Computed values

CrSb2S6 (C2/m); r2SCAN+rVV10; Cr-projected ⟨ωph⟩: 234 cm-1; Sb-projected ⟨ωph⟩: 135 cm-1; S-projected ⟨ωph⟩: 230 cm-1
MgOs3B4 (Cmcm), n-type carriers; HSE06 + SOC; largest ratio of power factor to scattering time at 300 K: 0.010 ×10¹⁰ W/(m K² s); largest ratio of power factor to scattering time at 600 K: 0.21 ×10¹⁰ W/(m K² s); largest ratio of power factor to scattering time at 900 K: 0.32 ×10¹⁰ W/(m K² s)
BaSrGaGeN (P2_1/m), 300 K; r2SCAN+rVV10; median speed of heat-carrying phonons along the highest-κ direction: 1.6 km s⁻¹; median relaxation time τ of the heat carriers in the direction of maximum thermal conductivity: 11 ps
MgCN2 (R-3m), electrons; HSE06 + SOC; largest ratio of power factor to scattering time at 300 K: 14 ×10¹⁰ W/(m K² s); largest ratio of power factor to scattering time at 600 K: 39 ×10¹⁰ W/(m K² s); largest ratio of power factor to scattering time at 900 K: 70 ×10¹⁰ W/(m K² s)
SrMgGe (P4/nmm); DFT-r2SCAN; F_vib(50 K): 28 meV atom⁻¹; F_vib(100 K): 23 meV atom⁻¹; F_vib(200 K): 2 meV atom⁻¹; F_vib(298 K): -30 meV atom⁻¹; F_vib(600 K): -171 meV atom⁻¹; F_vib(1000 K): -419 meV atom⁻¹
Mg6ZrO8 (Fm-3m); DFT-r2SCAN; average second-order on-site IFC of Mg atoms: 157 N/m; average second-order on-site IFC of Zr atoms: 490 N/m; average second-order on-site IFC of O atoms: 190 N/m
Sc2Te3 (P21/m), holes; r2SCAN + SOC (remark: The undoped crystal's own electrons and holes change the coefficient by 10 μV/K or more up to 10¹⁸ per cm³ at 300 K, up to 10¹⁹ at 600 K and up to 10²⁰ at 900 K, and the second set's often at heavier doping and lower temperature too. Those values hang on the gap, and on giving electrons and holes the same relaxation time. r2SCAN usually makes a gap too narrow. HSE06 gives these bands a gap of 0.56 eV); thermopower S with 1e+18 carriers/cm³ at 300 K: 328 μV K⁻¹; thermopower S with 1e+19 carriers/cm³ at 300 K: 193 μV K⁻¹; thermopower S with 1e+20 carriers/cm³ at 300 K: 79 μV K⁻¹
YAg3S3 (R-3); DFT-r2SCAN; Ag-projected ⟨ωph⟩: 66 cm-1; Y-projected ⟨ωph⟩: 132 cm-1; S-projected ⟨ωph⟩: 217 cm-1